First-principles data

Compound, Space group, Theory, Remark, E_form [eV/atom], lab value
Ta2V3W, R-3m, PBEsol, -, -0.15, -
Ti4CAs2N, #164, HSE06, doubtful: it includes the strain energy of another functional's geometry, -1.22, -
intermetallic AgNiIn3, #156, PET-OMat-S (machine-learned potential), -, -0.06, -
Mg3Hf3Cu3ZnIn2, Imm2, BEEF-vdW, -, -0.05, -
Ca3NF3, #11, HSE06, -, -2.91, -
CuInSnTe3Se, #1, SCAN+rVV10, doubtful: it includes the strain energy of another functional's geometry, -0.25, -
half-Heusler ZrCoAs, -, r2SCAN-L, -, -0.87, -
barium tin phosphide Ba4SnP, #123, HSE06, doubtful: it includes the strain energy of another functional's geometry, -0.79, -
cubic SrF2, Fm-3m, r2SCAN, -, -4.26, formation enthalpy -1216.3 kJ/mol (298 K)
La2Ag2ZnHgGa4, #21, r2SCAN, -, -0.51, -
intermetallic CaScZn4, #216, r2SCAN, -, -0.30, -
BaMgAsH, #156, mBEEF, -, -0.94, -
intermetallic LaLi4In, #65, r2SCAN+SOC, -, -0.19, -
magnesium cadmium zinc telluride MgCd2ZnTe4, #25, PET-MAD-S 1.6 (machine-learned potential), -, -0.71, -
L11 PtPd, -, RPA@r2SCAN, -, -0.08, -
hafnium zirconium molybdenum nitride HfZrMoN3, #186, PET-OMat-S (machine-learned potential), -, -1.19, -
RbSr2TaO5, Immm, r2SCAN+D3(BJ)-ATM, doubtful: it includes the strain energy of another functional's geometry, -3.04, -
Al4NAs2Bi, #82, vdW-DF3-opt2, -, -0.41, -
rubidium lithium arsenide RbLi2As, #225, SevenNet-l3i5 (machine-learned potential), -, -0.38, -
AlIn2Se2O2, C2/m, HSE06, -, -1.11, -
gallium aluminum antimonide GaAl2Sb3, #20, PET-OMAD-S (machine-learned potential), -, -0.12, -
indium gallium aluminum arsenide InGa2AlAs4, #111, r2SCAN, -, -0.47, -
ZnSiO3, R3c, mBEEF, -, -2.21, "ZnSiO3 (phase not stated): formation enthalpy -294.6 kcal/mol, or -2.555 eV/atom (298 K)"
yttrium copper oxide YCuO3, #167, r2SCAN, -, -2.22, -